Simulation summary

* Al$_2$Au$_8$Pd (C2/m, monoclinic): HSE06 hybrid DFT calculated band gap 0.00 eV
* PdCs$_2$H$_6$ (Fm-3m, cubic): HSE06 hybrid DFT calculated band gap 4.39 eV
* ReRb$_2$ClF$_5$ (I4mm, tetragonal): HSE06 hybrid DFT calculated band gap 3.88 eV
* Sc$_6$C$_2$Se$_3$S (C2/m, monoclinic): HSE06 hybrid DFT calculated band gap 0.00 eV
* Sn$_4$PdP$_2$ (P2/m, monoclinic): HSE06 hybrid DFT calculated band gap 0.00 eV
* ScAg$_6$F$_{12}$ (R-3, rhombohedral): r2SCAN meta-GGA calculated band gap 0.00 eV
* CaTlLiF$_6$ (P4$_2$nm, tetragonal): r2SCAN meta-GGA calculated band gap 4.30 eV
* RbTcF8 (P4/nmm): r2SCAN meta-GGA calculated band gap 1.21 eV